[HISS] wurtzite BeO (P63mc), F-on-O substitution (F_O), total magnetization (μB): 0 for q = -1, 1 for q = -2 (remark: one charge is never the lowest (negative U); this method missed its lab check): transition level above valence band (-1/-2) = 10.18 eV, transition level below conduction band (-1/-2) = 0.67 eV
[DD-RSH-CAM] hexagonal La2O3 (P-3m1), Al on La's site (remark: r2SCAN misplaces the host's 4f levels; the host's gap may be too wide): transition level above valence band (0/-1) = 5.51 eV, transition level below conduction band (0/-1) = 0.72 eV
[r2SCAN+rVV10 on r2SCAN geometries] interstitial metal atom, Fe, in organosilicate low-k dielectric (SiCOH) with [CH3]/[Si] = 2/3, average of the lowest-energy sites of the cells (remark: not checked against measurements; the glass is a bond-switching model): transition level above valence band (+2/+1) = 2.02 eV, transition level above valence band (+1/0) = 3.53 eV, transition level above valence band (0/-1) = 5.13 eV
[PBEsol on r2SCAN geometries] interstitial metal atom, Ag, in organosilicate low-k dielectric (SiCOH) with [CH3]/[Si] = 2/3, average of the lowest-energy sites of the cells (remark: not checked against measurements; the glass is a bond-switching model): transition level above valence band (+1/0) = 3.44 eV, transition level above valence band (0/-1) = 3.91 eV
[G0W0 from r2SCAN + r2SCAN+rVV10 relaxation energies] rock-salt PbSe (Fm-3m), Pt on Pb's site (remark: spin-orbit coupling matters here, and is left out; less sure for a partly filled d or f shell; a charge may not be stable; a lower state may be missing; not converged with the cell's size; not checked against measurements): transition level above valence band (+2/0) = 0.24 eV
[r2SCAN with HSE06 band edges] Al7BN8 (Cm), Pt interstitial (Pt_i), ordered phase of the alloy (remark: a lower state may be missing; spin-orbit coupling matters here, and is left out; less sure for a partly filled d or f shell; an unsure finite-size correction; the host's gap may be too narrow): transition level above valence band (+4/+2) = 0.53 eV, transition level below conduction band (+4/+2) = 4.56 eV
[r2SCAN with HSE06 band edges] ordered Mg0.125Zn0.875Se (F-43m), Ru-on-Zn substitution (Ru_Zn), atomically ordered alloy, substitution at the 4b Wyckoff site, 4 neighbouring Se atoms, average site–Se distance 2.47 Å (remark: less sure for a partly filled d or f shell; the host's gap may be too narrow): transition level above valence band (+2/+1) = 0.60 eV, transition level below conduction band (+2/+1) = 1.90 eV, transition level above valence band (+1/0) = 1.07 eV, transition level below conduction band (+1/0) = 1.43 eV, transition level above valence band (0/-1) = 1.86 eV, transition level below conduction band (0/-1) = 0.64 eV
[r2SCAN] α-Ge, complex of a substitutional Si impurity and the F interstitial (Si_Ge–F_i), most favourable atomic arrangement for each defect charge (remark: one charge would lose its carrier to a band): transition level above valence band (+1/-1) = -0.04 eV, pressure coefficient of the transition level's height above the valence band (+1/-1) = -35 meV/GPa, pressure coefficient of the transition level's depth below the conduction band (+1/-1) = 82 meV/GPa
[DD-r2SCAN] baddeleyite (ZrO2), Fe-on-Zr substitution (Fe_Zr), total magnetization (μB): 5 for q = -1, 4 for q = -2: transition level above valence band (-1/-2) = 3.96 eV, transition level below conduction band (-1/-2) = 2.05 eV
[HSE06] baddeleyite-type HfO2, complex of an Al-on-Hf substitution and an O vacancy (Al_Hf–V_O), 4-coordinate O site, mean O–Hf bond length 2.20 Å, spin-only moments 1 μB (charge 0) and 0 μB (charge -1), charge 0 in a higher-lying local minimum: transition level above valence band (0/-1) = 4.15 eV, transition level below conduction band (0/-1) = 1.57 eV
[HSE06 on r2SCAN geometries] an extra Ti atom in amorphous Si3N4, mean over cells' lowest sites (remark: not checked against measurements; a learned potential made the glass; the guest binds to a flaw of the glass in some cells): transition level above valence band (+1/0) = 2.48 eV
[dielectric-dependent range-separated hybrid r2SCAN] Cr_Mo in free-standing monolayer 2H-MoSe2 (remark: a charge is only barely stable; such values missed their lab check): transition level above valence band (+1/0) = 0.11 eV, transition level below conduction band (+1/0) = 2.32 eV, transition level relative to the vacuum level (+1/0) = -5.87 eV
[G0W0 from r2SCAN + r2SCAN relaxation energies] ordered Hf0.5Zr0.5O2 (P-1), Ag interstitial (Ag_i), ordered phase of the alloy (remark: a lower state may be missing; less sure for a partly filled d or f shell; the carriers may be the host's own; an unsure finite-size correction; the host's gap may be too narrow; not converged with the cell's size; not checked against measurements): transition level above valence band (+3/+2) = 1.11 eV
[r2SCAN+rVV10 on r2SCAN geometries] iridium interstitial in amorphous hydrogenated silicon, 10 at.% hydrogen, average of the lowest-energy sites of the cells (remark: not checked against measurements; a learned potential made the glass; an electronic state is unsure): transition level above valence band (+1/0) = 0.33 eV, transition level above valence band (0/-1) = 0.67 eV
[G0W0 from r2SCAN + r2SCAN relaxation energies] Zn2SnO4 (P4122), interstitial N (remark: a lower state may be missing; a charge may not be stable; the host's gap may be too narrow; not converged with the cell's size; not checked against measurements): transition level above valence band (0/-1) = 3.40 eV
[r2SCAN] wurtzite GaN (P63mc), complex of a P-on-N substitution and a Sc-on-Ga substitution (P_N–Sc_Ga), total magnetization (μB): 1 for q = +1, 0 for q = 0 (remark: the pair isn't bound at some charges; one charge would lose its carrier to a band; this method missed its lab check): transition level above valence band (+1/0) = -0.05 eV, transition level below conduction band (+1/0) = 2.41 eV
[DD-RSH-CAM] luzonite Ga0.75Al0.25As (P-43m), Cr interstitial (Cr_i), ordered phase of the alloy (remark: a lower state may be missing; a less sure level; may be too deep; less sure for a partly filled d or f shell; this method missed its lab check): transition level above valence band (+1/0) = 1.80 eV, transition level below conduction band (+1/0) = 0.09 eV
[DD-PBE0 on r2SCAN geometries] interstitial Ag in amorphous Zr2Al2O7, average of the lowest-energy sites of the cells (remark: not checked against measurements; a learned potential made the glass; charge or spin leaves the guest in some cells): transition level above valence band (+1/-1) = 4.67 eV
[r2SCAN with HSE06 band edges] cubic Sc2O3, Pt interstitial (Pt_i) (remark: a lower state may be missing; spin-orbit coupling matters here, and is left out; less sure for a partly filled d or f shell; the host's gap may be too narrow): transition level above valence band (+2/0) = 2.56 eV, transition level below conduction band (+2/0) = 3.14 eV
[r2SCAN with HSE06 band edges] CuAu-ordered Ga0.5Al0.5As, Ni-on-Ga substitution (Ni_Ga), ordered phase of the alloy (remark: less sure for a partly filled d or f shell; this method missed its lab check): transition level above valence band (0/-1) = 0.67 eV, transition level below conduction band (0/-1) = 1.18 eV
[DD-r2SCAN] 4H-SiC (P63mc), interstitial Ru, net spin 1 μB at charge +1 and 0 μB at charge 0, in a metastable form at charge 0 (remark: one charge is never the lowest (negative U)): transition level above valence band (+1/0) = 2.80 eV, transition level below conduction band (+1/0) = 0.71 eV
[r2SCAN] molybdenite (MoS2) (P63/mmc), H interstitial (H_i), total magnetization (μB): 1 for q = 0, 0 for q = -1 (remark: this method missed its lab check): transition level above valence band (0/-1) = 0.85 eV, transition level below conduction band (0/-1) = 0.14 eV
[r2SCAN+rVV10 on r2SCAN geometries] extra Ni atom in porous OSG (SiCOH) with CH3:Si = 2:3, average of the lowest-energy sites of the cells (remark: not checked against measurements; the glass is a bond-switching model): transition level above valence band (+2/+1) = 1.05 eV, transition level above valence band (+1/0) = 3.48 eV, transition level above valence band (0/-1) = 5.23 eV
[r2SCAN with HSE06 band edges] rhombohedral LaAlO3 (R-3c), Re on Al's site (remark: spin-orbit coupling matters here, and is left out; less sure for a partly filled d or f shell; r2SCAN misplaces the host's 4f levels; the host's gap may be too narrow): transition level above valence band (+4/+3) = 1.46 eV, transition level below conduction band (+4/+3) = 3.85 eV, transition level above valence band (+3/+2) = 1.91 eV, transition level below conduction band (+3/+2) = 3.41 eV, transition level above valence band (+2/+1) = 2.35 eV, transition level below conduction band (+2/+1) = 2.97 eV